Simulation summary

Within r2SCAN+rVV10, polar orthorhombic (Pca21) ZrO2 with Al on 6.25% of the cation sites and compensating vacancies on 1.56% of the O sites ((001) film at -2% biaxial strain, one quasi-random Zr30Al2O63 cell) is found to have a mean Born effective charge of Al of 3.39 e, a mean Born effective charge of Zr of 5.33 e and a mean Born effective charge of O of -2.65 e.

Within r2SCAN+rVV10, wurtzite AlN with Sc on 27.1% of the cation sites (stress-free, one quasi-random Al35Sc13N48 cell) is found to have a mean Born effective charge of Al (perpendicular to c) of 2.61 e, a mean Born effective charge of Al (along c) of 2.74 e, a mean Born effective charge of Sc (perpendicular to c) of 2.99 e, a mean Born effective charge of Sc (along c) of 3.22 e, a mean Born effective charge of N (perpendicular to c) of -2.71 e and a mean Born effective charge of N (along c) of -2.87 e.

Within r2SCAN+rVV10, wurtzite Al₀.₆₇Sc₀.₃₃N with substitutional Be (8.33% of cations) and substitutional O (8.33% of anions) (stress-free, one quasi-random Al28Sc16Be4N44O4 cell) is found to have a mean Born effective charge of Al (perpendicular to c) of 2.62 e, a mean Born effective charge of Al (along c) of 2.74 e, a mean Born effective charge of Sc (perpendicular to c) of 3.02 e, a mean Born effective charge of Sc (along c) of 3.34 e, a mean Born effective charge of Be (perpendicular to c) of 1.85 e and a mean Born effective charge of Be (along c) of 1.90 e.

Lu-doped wurtzite Al₀.₆₇Sc₀.₃₃N with Lu on 2.08% of cation sites (stress-free, one quasi-random Al31Sc16LuN48 cell) was studied in r2SCAN+rVV10, where its mean Born effective charge of Al (perpendicular to c) equals 2.64 e, its mean Born effective charge of Al (along c) equals 2.77 e, its mean Born effective charge of Sc (perpendicular to c) equals 3.00 e, its mean Born effective charge of Sc (along c) equals 3.26 e, its mean Born effective charge of Lu (perpendicular to c) equals 2.78 e and its mean Born effective charge of Lu (along c) equals 2.86 e.

B-doped wurtzite Al₀.₇₅Sc₀.₂₅N with B on 12.5% of cation sites (stress-free, one quasi-random Al30Sc12B6N48 cell) was studied in r2SCAN+rVV10, where its mean Born effective charge of Al (perpendicular to c) equals 2.63 e, its mean Born effective charge of Al (along c) equals 2.77 e, its mean Born effective charge of B (perpendicular to c) equals 2.24 e, its mean Born effective charge of B (along c) equals 2.65 e, its mean Born effective charge of Sc (perpendicular to c) equals 3.14 e and its mean Born effective charge of Sc (along c) equals 3.37 e.

wurtzite AlN with charge-compensating vacancies on 4.17% of cation sites and 4.17% of N sites (stress-free, Al46N46 cell) was studied in r2SCAN+rVV10, where its mean Born effective charge of Al (perpendicular to c) equals 2.49 e, its mean Born effective charge of Al (along c) equals 2.63 e, its mean Born effective charge of N (perpendicular to c) equals -2.49 e and its mean Born effective charge of N (along c) equals -2.63 e.

monoclinic (P21/c) Hf0.5Zr0.5O2 with Al on 6.25% of the cation sites and Ta on 6.25% of the cation sites (clamped to the polar phase's (001) plane at +2% biaxial strain, in its own lowest orientation, one quasi-random Hf14Zr14Al2Ta2O64 cell) was studied in r2SCAN+rVV10, where its mean Born effective charge of Al equals 3.49 e, its mean Born effective charge of Hf equals 5.16 e, its mean Born effective charge of Zr equals 5.23 e, its mean Born effective charge of Ta equals 6.27 e and its mean Born effective charge of O equals -2.58 e.

Gd-doped wurtzite AlN with Gd on 8.33% of cation sites ((0001) film at 0% biaxial strain, one quasi-random Al44Gd4N48 cell) was studied in r2SCAN+rVV10, where its mean Born effective charge of Al (perpendicular to c) equals 2.56 e, its mean Born effective charge of Al (along c) equals 2.71 e, its mean Born effective charge of Gd (perpendicular to c) equals 3.18 e, its mean Born effective charge of Gd (along c) equals 3.34 e, its mean Born effective charge of N (perpendicular to c) equals -2.61 e and its mean Born effective charge of N (along c) equals -2.76 e.

Within r2SCAN+rVV10, boron-doped wurtzite AlN, 16.7% of cation sites, column-ordered along the c direction (stress-free, Al40B8N48 cell) is found to have a mean Born effective charge of Al (perpendicular to c) of 2.54 e, a mean Born effective charge of Al (along c) of 2.73 e, a mean Born effective charge of B (perpendicular to c) of 2.30 e, a mean Born effective charge of B (along c) of 2.25 e, a mean Born effective charge of N (perpendicular to c) of -2.50 e and a mean Born effective charge of N (along c) of -2.65 e.

Within r2SCAN+rVV10, Y-doped wurtzite Al₀.₆₇Sc₀.₃₃N with Y on 16.7% of cation sites ((0001) film at -2% biaxial strain, one quasi-random Al24Sc16Y8N48 cell) is found to have a mean Born effective charge of Al (perpendicular to c) of 2.67 e, a mean Born effective charge of Al (along c) of 2.69 e, a mean Born effective charge of Sc (perpendicular to c) of 3.04 e, a mean Born effective charge of Sc (along c) of 3.26 e, a mean Born effective charge of Y (perpendicular to c) of 3.25 e and a mean Born effective charge of Y (along c) of 3.36 e.

Within r2SCAN+rVV10, wurtzite Al0.67Sc0.33N with Ti on 8.33% of the cation sites and C on 8.33% of the anion sites (stress-free, one quasi-random Al28Sc16Ti4C4N44 cell) is found to have a mean Born effective charge of Al (perpendicular to c) of 2.71 e, a mean Born effective charge of Al (along c) of 2.81 e, a mean Born effective charge of Sc (perpendicular to c) of 3.06 e, a mean Born effective charge of Sc (along c) of 3.36 e, a mean Born effective charge of Ti (perpendicular to c) of 3.19 e and a mean Born effective charge of Ti (along c) of 3.52 e.

Y-doped wurtzite Al₀.₇₅Sc₀.₂₅N with Y on 16.7% of cation sites ((0001) film at -3% biaxial strain, one quasi-random Al28Sc12Y8N48 cell) was studied in r2SCAN+rVV10, where its mean Born effective charge of Al (perpendicular to c) equals 2.63 e, its mean Born effective charge of Al (along c) equals 2.71 e, its mean Born effective charge of Y (perpendicular to c) equals 3.28 e, its mean Born effective charge of Y (along c) equals 3.34 e, its mean Born effective charge of Sc (perpendicular to c) equals 3.06 e and its mean Born effective charge of Sc (along c) equals 3.22 e.

Within r2SCAN+rVV10, t-Hf₀.₅Zr₀.₅O₂ (space group P42/nmc) with 6.25% Al on cation sites, 1.56% compensating V_O and 3.12% uncompensated V_O, each per O site (stress-free, one quasi-random Hf15Zr15Al2O61 cell) (remark: the cell is held, and may deform if free) is found to have a mean Born effective charge of Al of 3.15 e, a mean Born effective charge of Hf of 5.31 e, a mean Born effective charge of Zr of 5.07 e and a mean Born effective charge of O of -2.65 e.

Within r2SCAN+rVV10, Gd-doped wurtzite Al₀.₇₅Sc₀.₂₅N with Gd on 16.7% of cation sites (stress-free, one quasi-random Al28Sc12Gd8N48 cell) is found to have a mean Born effective charge of Al (perpendicular to c) of 2.66 e, a mean Born effective charge of Al (along c) of 2.74 e, a mean Born effective charge of Gd (perpendicular to c) of 3.22 e, a mean Born effective charge of Gd (along c) of 3.39 e, a mean Born effective charge of Sc (perpendicular to c) of 3.04 e and a mean Born effective charge of Sc (along c) of 3.32 e.

orthorhombic Pca2_1 Hf₀.₅Zr₀.₅O₂ with Al and Y on 6.25% and 6.25% of the cation sites and compensating V_O on 3.12% of the O sites (stress-free, one quasi-random Hf14Zr14Al2Y2O62 cell) was studied in r2SCAN+rVV10, where its mean Born effective charge of Al equals 3.38 e, its mean Born effective charge of Hf equals 5.16 e, its mean Born effective charge of Zr equals 5.26 e, its mean Born effective charge of Y equals 4.00 e and its mean Born effective charge of O equals -2.59 e.

wurtzite Al0.75Sc0.25N with C on 4.17% of the anion sites and O on 4.17% of the anion sites (stress-free, one quasi-random Al36Sc12C2N44O2 cell) was studied in r2SCAN+rVV10, where its mean Born effective charge of Al (perpendicular to c) equals 2.62 e, its mean Born effective charge of Al (along c) equals 2.71 e, its mean Born effective charge of Sc (perpendicular to c) equals 2.94 e, its mean Born effective charge of Sc (along c) equals 3.46 e, its mean Born effective charge of N (perpendicular to c) equals -2.72 e and its mean Born effective charge of N (along c) equals -2.88 e.

wurtzite AlN with 16.7% Ca and 16.7% Hf on the cation sublattice (stress-free, one quasi-random Al32Ca8Hf8N48 cell) was studied in r2SCAN+rVV10, where its mean Born effective charge of Al (perpendicular to c) equals 2.63 e, its mean Born effective charge of Al (along c) equals 2.74 e, its mean Born effective charge of Ca (perpendicular to c) equals 2.18 e, its mean Born effective charge of Ca (along c) equals 2.24 e, its mean Born effective charge of Hf (perpendicular to c) equals 3.49 e and its mean Born effective charge of Hf (along c) equals 3.81 e.

In-doped wurtzite AlN with In on 8.33% of cation sites ((0001) film at -1% biaxial strain, one quasi-random Al44In4N48 cell) was studied in r2SCAN+rVV10, where its mean Born effective charge of Al (perpendicular to c) equals 2.54 e, its mean Born effective charge of Al (along c) equals 2.68 e, its mean Born effective charge of In (perpendicular to c) equals 2.60 e, its mean Born effective charge of In (along c) equals 2.79 e, its mean Born effective charge of N (perpendicular to c) equals -2.55 e and its mean Born effective charge of N (along c) equals -2.69 e.

Within r2SCAN+rVV10, B-doped wurtzite Al₀.₆₇Sc₀.₃₃N with B on 8.33% of cation sites ((0001) film at -1% biaxial strain, one quasi-random Al28Sc16B4N48 cell) is found to have a mean Born effective charge of Al (perpendicular to c) of 2.64 e, a mean Born effective charge of Al (along c) of 2.75 e, a mean Born effective charge of Sc (perpendicular to c) of 3.12 e, a mean Born effective charge of Sc (along c) of 3.33 e, a mean Born effective charge of B (perpendicular to c) of 2.39 e and a mean Born effective charge of B (along c) of 2.44 e.

Y-doped wurtzite Al₀.₈₃Sc₀.₁₇N with Y on 2.08% of cation sites (stress-free, one quasi-random Al39Sc8YN48 cell) was studied in r2SCAN+rVV10, where its mean Born effective charge of Al (perpendicular to c) equals 2.59 e, its mean Born effective charge of Al (along c) equals 2.73 e, its mean Born effective charge of Y (perpendicular to c) equals 3.22 e, its mean Born effective charge of Y (along c) equals 3.22 e, its mean Born effective charge of Sc (perpendicular to c) equals 2.97 e and its mean Born effective charge of Sc (along c) equals 3.20 e.

Within r2SCAN+rVV10, B-doped wurtzite AlN with B on 4.17% of cation sites ((0001) film at -1% biaxial strain, one quasi-random Al46B2N48 cell) is found to have a mean Born effective charge of Al (perpendicular to c) of 2.53 e, a mean Born effective charge of Al (along c) of 2.68 e, a mean Born effective charge of B (perpendicular to c) of 2.37 e, a mean Born effective charge of B (along c) of 2.35 e, a mean Born effective charge of N (perpendicular to c) of -2.52 e and a mean Born effective charge of N (along c) of -2.67 e.

Within r2SCAN+rVV10, wurtzite AlN with 8.33% Ca and 8.33% Zr on the cation sublattice ((0001) film at -1% biaxial strain, one quasi-random Al40Ca4Zr4N48 cell) is found to have a mean Born effective charge of Al (perpendicular to c) of 2.57 e, a mean Born effective charge of Al (along c) of 2.71 e, a mean Born effective charge of Ca (perpendicular to c) of 2.18 e, a mean Born effective charge of Ca (along c) of 2.34 e, a mean Born effective charge of Zr (perpendicular to c) of 3.87 e and a mean Born effective charge of Zr (along c) of 4.19 e.

wurtzite AlN with Be on 4.17% of the cation sites and Zr on 4.17% of the cation sites (stress-free, one quasi-random Al44Be2Zr2N48 cell) was studied in r2SCAN+rVV10, where its mean Born effective charge of Al (perpendicular to c) equals 2.55 e, its mean Born effective charge of Al (along c) equals 2.71 e, its mean Born effective charge of Be (perpendicular to c) equals 1.84 e, its mean Born effective charge of Be (along c) equals 1.85 e, its mean Born effective charge of Zr (perpendicular to c) equals 3.66 e and its mean Born effective charge of Zr (along c) equals 4.15 e.

polar orthorhombic (Pca21) HfO2 with Al on 12.5% of the cation sites and compensating vacancies on 3.12% of the O sites ((111) film at -2% biaxial strain, one quasi-random Hf28Al4O62 cell) was studied in r2SCAN+rVV10 (remark: a more distorted form of the stress-free polar phase is lower), where its mean Born effective charge of Al equals 3.31 e, its mean Born effective charge of Hf equals 5.10 e and its mean Born effective charge of O equals -2.52 e.